DFT results

We ran r2SCAN meta-GGA on BaSnN3 (#221) and found that its calculated band-gap energy is 0.00 eV.

When Bi2TiAlO6 (#38) is calculated with AM05, the calculated band-gap energy is 0.00 eV.

We ran MS2 on MgSnO3 (#160) (+1% biaxial strain in the (0001) plane) (remark: doubtful: the gap is so narrow that the bands may be crossed or inverted) and found that its calculated band-gap energy is 0.10 eV. Experimentally, MgSnO3 (phase not stated) has an optical gap of 3.38 eV (film, direct allowed, spray-deposited from 1:1 Mg:Sn solution, annealed at 500 C, Tauc plot).

When an ultrathin sheet of ordered As2Se1.5S1.5 (+1% uniaxial strain along a shortest lattice vector) is calculated with HSE06 hybrid DFT, the calculated band-gap energy is 2.90 eV.

We ran DFT (PBE) on rutile MgF2 (P42/mnm) (-1.2% biaxial strain in the (001) plane) and found that its calculated band-gap energy is 7.07 eV. Experiment gives unstrained MgF2 (P42/mnm) an optical gap of 11.8 eV (single crystal).

We ran DFT-LDA on Ni3Pd3Sn2 (Pmm2) and found that its calculated band-gap energy is 0.00 eV.

When CaSnZr2O6 (#123) (on the lattice of PbSnZr2O6) is calculated with WC, the calculated band-gap energy is 2.61 eV.

We ran r2SCAN meta-GGA on Cd5HgS2Se4 (#156) (+1.6% biaxial strain in the (0001) plane) and found that its calculated band-gap energy is 0.63 eV.